Computed values

amorphous Al2O3 surface bearing 7.2 OH groups per nm², reaction O-H* + MoCl5 → O-MoCl4* + HCl at a full inhibitor layer of 1,2,4-triazole (bound by triazole + OH* → C2H2N3* + H2O; 2.7 per nm²), less one molecule per cell,, 10 Pa gas pressure, 1.11 nm² cell by transition-state theory on r2SCAN+rVV10 (remark: not checked against measurements; one patch of a glass that a learned potential made; the slab has a lower form; with estimated vibrations) -> log10(r_net / s⁻¹) per site at 250 °C, competing reactions neglected 4.1, log10(r_net / s⁻¹) per site at 400 °C, competing reactions neglected 4.1, log10(r_net / s⁻¹) per site at 550 °C, competing reactions neglected 4.0
the reaction AlH(EtCp)* → Al(EtCp)* + H* on Al/Ir-terminated IrAl(110) by RPBE//rev-vdW-DF2 (remark: this method puts whole depositions too far uphill) -> surface reaction energy ΔE, each adsorbate in its own cell -1.27 eV
polar orthorhombic (Pca21) HfO2 with Mg on 3.12% of the cation sites and compensating vacancies on 1.56% of the O sites, clamped to the polar phase's (111) plane at -2% biaxial strain, in its own lowest orientation, one quasi-random Hf31MgO63 cell by r2SCAN+rVV10 (remark: not checked against measurements) -> shortest cell edge in the pseudocubic setting 4.987 angstrom, intermediate axis length of the pseudocubic unit cell 5.022 angstrom, longest pseudocubic lattice parameter 5.178 angstrom
a-SiO_x with x = 1.5 (simulation cell: Si44O66), reaction Si-Si + HF → Si-F + H-Si of one molecule with one Si-Si bond, at one 2.33 Å bond picked as typical, with the attacked Si bonded to 1 O and 3 Si, and the leaving Si to 3 O and 1 Si at angles of 105°, 110° and 115° to the bond, with the molecule beside it, before it reacts by r2SCAN+rVV10 (remark: the glass is a bond-switching model) -> Si(attacked)–Si(leaving) distance 2.32 angstrom, r(Si_attacked–F_molecule) 2.50 angstrom, distance d(F–H) between the molecule's F and the H being transferred 0.99 angstrom, distance between the leaving Si and the transferred H 2.34 angstrom
diamond-cubic germanium, pair made of carbon on a lattice site and aluminum on a lattice site, at the measured lattice, charge -1, atom: C with 1 Al at 2.06 Å and 3 Ge at 2.08 Å, part of the defect by r2SCAN -> net Bader charge on C in the ground state -1.52 e
alpha-gallium mononitride, pair made of a gallium vacancy and a substitutional fluorine impurity at the nitrogen site, charge +2, spin 3/2, about Cs symmetry, nucleus: Ga with 4 N at 1.93 to 1.94 Å, 1.94 Å from the atom with the most spin, mean of 2 alike by r2SCAN on HSE06 geometries (remark: a state with opposed spins is lower; the ground state is unsure) -> CQ(⁶⁹Ga) 8.42 MHz, spin density integrated over the atom's Voronoi cell -0.004 electrons
wurtzite AlN with Ca on 8.33% of the cation sites and Hf on 8.33% of the cation sites, (0001) film at -1% biaxial strain, one quasi-random Al40Ca4Hf4N48 cell by LDA (remark: not checked against measurements) -> open-circuit longitudinal sound velocity along the c axis 8.87 km s⁻¹
half-Heusler MgPdSb, r²SCAN geometry by HSE06 -> ballistic-limit conductance per cross-sectional area, current crossing the (001) plane 0.652 ×10¹⁵ S/m², ballistic-limit conductance per cross-sectional area, current crossing the (110) plane 0.641 ×10¹⁵ S/m², ballistic-limit conductance per cross-sectional area, current crossing the (111) plane 0.675 ×10¹⁵ S/m²
pair of neutral Ru and Bi atoms in vacuum, lowest electronic state found, relative to the separated-atom limit by scalar-relativistic MP2 (remark: not checked against measurements) -> interaction energy at a separation of 1 Å 311.6 eV, interaction energy at a separation of 1.1 Å 202.6 eV
bare Cu(111) slab, C atom (bonded to 3 F, and to Cu of the surface) of intact adsorbed CF3, θ = 1.14 nm⁻² by RPBE ΔSCF on r2SCAN+rVV10 geometries (remark: its lab check passed, but had no case like this) -> Fermi-referenced C 1s XPS binding energy calibrated to a single measured peak 288.93 eV
rhombohedral germanium(II) telluride (space group R3m, #160), polar rhombohedral structure, in tension along [0001], other stresses relaxed by r2SCAN -> small-strain Young's modulus 25 GPa
a-In–Ga–Zn–O with cation ratio In:Ga:Zn = 3:1:2, O atom (neighbours Ga at 1.87 Å (which has 5 O), Zn at 1.97 Å (4 O), In at 2.07 Å (6 O), Zn at 2.32 Å (4 O); 3.83 Å from the defect) at interstitial H (charge -1; as H on metal; nearest metals Zn at 1.7 Å, Zn at 1.7 Å, In at 3.0 Å, In at 3.2 Å and Ga at 3.3 Å) by r2SCAN ΔSCF (remark: not checked against measurements; a learned potential made the glass; the structure isn't a minimum in HSE06; usually not the lowest form at this charge; includes a lasting rearrangement of the glass; without the cell's charged background, about 0.2 eV higher per unit of positive charge) -> O 1s BE shift vs. mean O BE of the defect-free film 0.09 eV
gaseous AsH2(iPr), name: isopropylarsine by binary-encounter-Bethe (BEB) theory on Hartree-Fock orbitals with an ωB97M-V threshold (remark: not checked against measurements) -> total electron ionization cross section at 70 eV 12.8 Å², total electron ionization cross section at 100 eV 12.2 Å², total electron ionization cross section at 200 eV 9.38 Å², total electron ionization cross section at 500 eV 5.36 Å², total electron ionization cross section at 1000 eV 3.21 Å²
InGaZnO4 (amorphous, low density, 5.53 g/cm³), O atom (neighbours Ga at 1.83 Å (which has 4 O), Zn at 1.93 Å (4 O), Zn at 1.94 Å (4 O); 2.43 Å from the defect) at interstitial H (charge -1; as H on metal; nearest metals Ga at 1.6 Å, In at 2.5 Å, In at 2.5 Å, Zn at 2.6 Å and Ga at 2.6 Å) by r2SCAN ΔSCF (remark: not checked against measurements; a learned potential made the glass; usually not the lowest form at this charge; without the cell's charged background, about 0.2 eV higher per unit of positive charge) -> O 1s BE shift vs. mean O BE of the defect-free film -0.63 eV
substitutionally Pb-doped Σ5 (210)[001] symmetric tilt GB in fcc Al, 0 K tensile test normal to the grain boundary with no lateral cell relaxation, one Pb atom for every 0.18 nm² of boundary, 32-site bicrystal model measuring 4.0 Å in its narrowest direction with a boundary every 15 Å by PBEsol (remark: not checked against measurements) -> change in ideal tensile strength relative to the clean grain boundary -41.3 %
substrate-free Hf0.5Zr0.5O2 film 6 cation layers thick, cut parallel to the (100) plane of the antipolar Pbca crystal, indexed with a = 10.0 Å, b = 5.2 Å, c = 5.1 Å, alternating Hf/Zr layers, no adsorbates by PBEsol on r2SCAN+rVV10 geometries (remark: not checked against measurements) -> surface energy γ (mean of both faces) 1.83 J m⁻², total energy relative to the bulk m-phase (P21/c) 545.7 meV per cation, E_rel of the parent crystal (reference: bulk monoclinic P21/c) 40.9 meV per cation, absolute difference in E_vac between the top and bottom surfaces 0.00 eV
pair of neutral N and Sn atoms in vacuum, lowest-energy state found, classical scattering from the repulsive branch, as a function of c.m. collision energy by scalar-relativistic MP2 (remark: not checked against measurements) -> MTCS at 100 eV 2.92 Å², MTCS at 300 eV 1.69 Å², MTCS at 1000 eV 0.829 Å², MTCS at 3000 eV 0.369 Å²
NO adlayer on Si-terminated CoSi2(111), slab area 1.12 × 10⁻¹⁴ cm² per cell by RPBE//rev-vdW-DF2 (remark: not checked against measurements; at best metastable in rev-vdW-DF2; a forced packing, past saturation) -> mean adsorption energy (per adsorbate, negative for favorable adsorption) at a surface density of 12.6 nm⁻² -0.55 eV
the reaction Rh(CH2CHCHCH2)* + O* → Rh* + CH2CHCHCH2O* on Rh(211) by rev-vdW-DF2 (remark: this method puts whole depositions too far uphill) -> surface reaction energy ΔE, each adsorbate in its own cell 0.69 eV
I⁻ + OsI2⁺ ion-pair channel of gas-phase OsI3 under electron impact by PBE0-D3(BJ)//ωB97X-D3(BJ) (remark: not checked against measurements) -> minimum energy thermochemically required for the reaction at 0 K 7.69 eV
acetylacetone (Hacac) adsorbed on the Ir(111) surface, Hacac: acetylacetone (enol) by rev-vdW-DF2 (remark: this method missed its lab check on binding energies) -> harmonic free energy of adsorption at 10 Pa and 200 °C 0.00 eV, harmonic free energy of adsorption at 10 Pa and 300 °C 0.30 eV, harmonic free energy of adsorption at 10 Pa and 400 °C 0.60 eV
otherwise H-capped (000-1) surface of the 4H polytype of SiC, reaction SiH3* + H* → SiH2* + H2(g) (elimination from an adsorbed fragment; the group's H leaves with the other site's H) at two neighbouring top atoms (C-SiH3 and C-H), simulation box cross-sectional area: 0.98 nm2 by transition-state theory on HSE06-D3(BJ)//r2SCAN+rVV10 with a ωB97M-V cluster correction (remark: not checked against measurements) -> log₁₀ k at 1100 °C (barrier crossing, k in s⁻¹) -1.1, log₁₀ k at 1350 °C (barrier crossing, k in s⁻¹) 1.1, log₁₀ k at 1600 °C (barrier crossing, k in s⁻¹) 2.7
Langmuir–Hinshelwood step H* + Ti(N(CH3)2)(NH2)* → HN(CH3)2* + Ti(NH2)* on TiN(100) (N/Ti-terminated) by r2SCAN+rVV10//rev-vdW-DF2 (remark: this method puts whole depositions too far uphill) -> surface reaction energy ΔE, each adsorbate in its own cell 1.23 eV
Si(100)(2×1) with two Cl atoms per dimer (one on each Si), etch step (*Si)2SiCl2 + H2O(g) → (*Si)SiCl2(OH) + *SiH (H2O breaking the Si-Si back bond; once the site has reacted with 1 Cl2), simulation box with 1.18 nm² in-plane area by transition-state theory on HSE06-D3(BJ)//r2SCAN+rVV10 with a CCSD(T) cluster correction (remark: r2SCAN+rVV10 missed its lab check on barriers; includes the strain of a crowded layer) -> log₁₀ of the barrier-crossing rate (s⁻¹ per free site) from the gas phase at 25 °C and 1 Torr -4.7, log₁₀ of the barrier-crossing rate (s⁻¹ per free site) from the gas phase at 250 °C and 1 Torr -2.2, log₁₀ of the barrier-crossing rate (s⁻¹ per free site) from the gas phase at 600 °C and 1 Torr -0.7, log10 of the elementary-step rate constant in s⁻¹ from the adsorbed state at T = 25 °C 1.2
pair of neutral K and Sb atoms in vacuum, lowest unrestricted SCF solution located by scalar-relativistic MP2 (remark: unlike r2SCAN's) -> Nα − Nβ at R = 0.25 Å 2
reaction 6 TiAl(s) + Ti(CH3)Cl3(g) → 3 TiAl2(s) + 3/2 TiCl2(s) + 3/2 TiH2(s) + TiC(s) by optB88-vdW//rev-vdW-DF2 (remark: this method missed its lab check, putting depositions too far uphill) -> reaction energy (electronic) -4.61 eV, Gibbs reaction energy at 200 °C, all gases at 1 bar each -3.26 eV, Gibbs reaction energy at 300 °C, all gases at 1 bar each -2.95 eV, Gibbs reaction energy at 400 °C, all gases at 1 bar each -2.65 eV
monoclinic HfO2 (space group P21/c), interstitial Hf, net spin 0 μB at charge +4 and 1 μB at charge +3 by HSE06 (remark: an unsure charge correction; such values missed their lab check) -> FWHM at 0 K of the luminescence from electron capture by a centre of charge +4 0.49 eV
orthorhombic BaPdSb2 (space group Cmcm, #63), DFT-r2SCAN optimised structure, a0 < c0 < b0 by PBEsol (remark: without dispersion, so weakly bound layers or chains may lie too far apart) -> ballistic-limit conductance per cross-sectional area, current crossing the (111) plane 0.307 ×10¹⁵ S/m²
β-Si3N4 (0001) with surface densities of 6.0 nm⁻² for NH2 and 6.0 nm⁻² for NH, Cl atom (bonded to Si; accepting an H bond from N; one of 2 alike) of intact adsorbed SiCl4, θ = 0.67 nm⁻² by r2SCAN+rVV10 -> d(Cl–Si) 2.23 angstrom, hydrogen-bond distance to the H of the donor N–H group 2.51 angstrom, height above the topmost non-hydrogen atom of the adsorbate-free surface 2.1 angstrom
gas-phase dissociation HfCl2(OtBu) → HfCl(OtBu) + Cl by B2GP-PLYP-D3(BJ)//ωB97X-D3(BJ) (remark: not checked against measurements; the spin-orbit correction may lower a closed shell slightly too much) -> bond dissociation energy at 0 K 5.10 eV
substrate-free ZrO2 film with a thickness of 6 cation layers, cut parallel to the (001) plane of the polar Pca21 crystal, c as the polar axis, biaxial strain of +3%, OH⁻/H⁺ adsorbed on the positive/negative polar surfaces, 1 each per 28 Å² by HSE06 on r2SCAN+rVV10 geometries (remark: not checked against measurements; includes the effect of the field from its faces' net charge; rough, as the bare film leaves this phase) -> E_ads per charge pair put on the faces of the bare film by taking up H2O (negative if favourable) 0.009 eV
(Y,Ti):HfO2, tetragonal P42/nmc, 6.25% Y plus 3.12% Ti cation-site substitution with compensating vacancies on 1.56% of O sites, no applied stress, one SQS realization with cell contents Hf29Y2TiO63 by r2SCAN+rVV10 -> mean BEC of Y 3.99 e, mean BEC of Hf 5.24 e, mean BEC of Ti 4.86 e, mean BEC of O -2.61 e